First-principles data

Q: What does r2SCAN+rVV10 give for the etch step (*Ge)SiH2Cl + HF(g) + H2O(g) → *GeH + H2O(g) + SiH2ClF(g) (HF breaking the last Si-Ge back bond, with H2O as the proton's relay) on H-terminated Ge(111) (one H per surface Ge atom) (simulation box with 1.25 nm² in-plane area)?
A: The Δμ⊥ per cell (outward positive, post-step minus pre-step surface, any gas product gone) is 0.09 e Å.

Q: What does r2SCAN+rVV10 give for the etch step (*Ge)(*Si)(*SiH)GeF + HF(g) + H2O(g) → (*Ge)(*SiH)GeF2 + *SiH + H2O(g) (HF breaking the Ge-Si back bond, with H2O as the proton's relay) on Si0.5Ge0.5(100)-(2×1):H (one H per dimer atom) (Ge bound before reaction to one F (1.77 Å), two Si (2.40 and 2.47 Å) and another Ge (2.44 Å), of which the 2.40 Å bond breaks, 1.22 nm² in-plane cell) (remark: one random arrangement of the alloy)?
A: The change in outward dipole moment per cell from the initial surface to the transition state is 0.10 e Å, the Hirshfeld (stockholder) charge of the reacting silicon atom in the activated complex is -0.06 e, the Hirshfeld (stockholder) charge of the reacting germanium atom in the activated complex is 0.28 e, the Hirshfeld (stockholder) charge of the reacting fluorine atom in the activated complex is -0.20 e, the Hirshfeld (stockholder) charge of the reacting oxygen atom in the activated complex is -0.12 e and the Δμ⊥ per cell (outward positive, post-step minus pre-step surface, any gas product gone) is -0.16 e Å.

Q: What does r2SCAN+rVV10 give for the etch step (*N)(*O)2Si(OH) + H2O(g) → (*O)2Si(OH)2 + *NH (H2O breaking the Si-N back bond) on amorphous Si2N2O with 1.7 NH2, 3.4 OH and 3.4 NH per nm² (at the Si that starts bonded to O at 1.62, O at 1.63, O at 1.63 and N at 1.71 Å, whose 1.71 Å bond breaks, 1.18 nm² cell) (remark: its edge-sharing tetrahedra may be unusually reactive; one patch of a glass that a learned potential made; one site of one small amorphous model; the surface is metastable, as it has a lower form)?
A: The outward supercell dipole with surface-bound products minus that of the starting surface is 0.21 e Å.

Q: What does r2SCAN+rVV10 give for the reaction SiF4(g) → SiF3* + F* (dissociative adsorption; SiF3 goes to the Si rest atom and F to the Si adatom) at an adatom and the nearest rest atom (bare Si and bare Si) on clean Si(111)-2×2 adatom model (simulation box cross-sectional area: 1.54 nm2)?
A: The change in outward dipole moment per cell from the initial surface to the transition state is -0.56 e Å, the Hirshfeld net atomic charge of the reacting fluorine in the activated complex is -0.20 e and the change in the supercell dipole normal to the surface (positive outward), products adsorbed vs. before the step is -0.29 e Å.

Q: What does r2SCAN+rVV10 give for the etch step (*O)3SiF + ClF3(g) → (*O)2SiF2 + *OClF2 (ClF3 breaking the Si-O back bond) on α-cristobalite SiO2(101) with 4.9 F per nm² (1.63 nm² cell)?
A: The outward supercell dipole with surface-bound products minus that of the starting surface is -0.01 e Å.

Q: What does r2SCAN+rVV10 give for the etch step CH3F(g) → CH3 (on 1 O) + F (on 1 Al) (CH3F breaking its C-F bond) on bare α-Al2O3(1-102) (1.22 nm² cell)?
A: The outward supercell dipole with surface-bound products minus that of the starting surface is -0.14 e Å.

Q: What does r2SCAN+rVV10 give for the etch step *Ga + *NH2 + HF(g) + NH3(g) → *Ga-F + NH3(g) + NH3(g) (HF turning NH2 into NH3, with NH3 as the proton's relay) on GaN(10-10), with one NH2 on each top Ga and one H on each top N (0.99 nm² cell)?
A: The Δμ⊥ per cell (outward positive, post-step minus pre-step surface, any gas product gone) is -0.16 e Å.

Q: What does r2SCAN+rVV10 give for the etch step *AsH2 + *AsH → *As + AsH3(g) (AsH3 forming from AsH2 and a neighbouring AsH; once the site has reacted with 3 HF) on bare GaAs(110) (1.35 nm² cell) (remark: the product's form varies between like surfaces; the reference surface relaxed to a lower form)?
A: The Δμ⊥ per cell (outward positive, post-step minus pre-step surface, any gas product gone) is -0.58 e Å.

Task: estimate the r2SCAN+rVV10 result for the etch step Br2(g) → Br (on 1 As) + Br (on 1 In) (Br2 breaking its Br-Br bond) on pristine InAs(110) (simulation box with 1.57 nm² in-plane area) (remark: the saddle may be that of another motion).
Answer: change in outward dipole moment per cell from the initial surface to the transition state -0.37 e Å

Task: estimate the r2SCAN+rVV10 result for the reaction H2(g) + Cl* → H* + HCl(g) (exchange with a surface group; the molecule's H atom bonds to the surface group's Cl atom, and the rest of the molecule stays on the surface) at a surface Ga atom on otherwise pristine GaP(110) surface (next to one H-capped P atom, supercell area 1.25 nm²).
Answer: outward dipole of the supercell after the reaction and removal of any gaseous by-product, minus that of the pre-reaction surface 0.22 e Å

Q: What does r2SCAN+rVV10 give for the etch step SOCl2(g) → Cl (on 1 Ge) + SOCl (on 1 Ge and 1 O) (SOCl2 breaking its S-Cl bond) on bare rutile GeO2(110) (1.07 nm² cell) (remark: sensitive to the slab's thickness)?
A: The outward supercell dipole with surface-bound products minus that of the starting surface is 0.15 e Å.

Task: estimate the r2SCAN+rVV10 result for the reaction O-H* + WF6 → O-WF5* + HF (first ligand exchange) on β-Si3N4(0001) with respective OH and NH surface densities of 6.0 and 6.0 nm⁻² (simulation box cross-sectional area: 1.50 nm2).
Answer: change in outward dipole moment per cell from the initial surface to the transition state 0.03 e Å and outward dipole of the supercell after the reaction and removal of any gaseous by-product, minus that of the pre-reaction surface -0.13 e Å

Q: What does r2SCAN+rVV10 give for the etch step *Ta + *OH + HF(g) + H2O(g) → *Ta-F + H2O(g) + H2O(g) (HF turning OH into H2O, with H2O as the proton's relay) on amorphous Ta2O5 surface with a coverage of 4.7 OH/nm² (at a site with one Ta that starts bonded to O at 1.88, O at 1.89, O at 1.90, O at 1.91 and O at 2.05 Å, 1.27 nm² cell) (remark: one patch of a glass that a learned potential made; the saddle may be that of another motion; the surface is metastable, as it has a lower form)?
A: The change in outward dipole moment per cell from the initial surface to the transition state is -0.20 e Å.

Q: What does r2SCAN+rVV10 give for the reaction In(CH3)3(g) → In(CH3)2* + CH3* (dissociative adsorption; In(CH3)2 goes to the P atom and CH3 to the In atom) at two top atoms that face each other across a trough (bare In and bare P) on clean InP(110) (1.47 nm² cell)?
A: The change in the supercell dipole normal to the surface (positive outward), products adsorbed vs. before the step is 0.31 e Å.

Q: What does r2SCAN+rVV10 give for the etch step *AlCl + HCl(g) → *AlCl-Cl + H (on 1 N), where Cl is shared with Al (HCl splitting its H-Cl bond; once the site has reacted with 1 HCl) on pristine AlN(10-10) (simulation box with 0.93 nm² in-plane area) (remark: the molecule first splits at other atoms; the saddle covers only a later part of the step)?
A: The change in outward dipole moment per cell from the initial surface to the transition state is 0.02 e Å.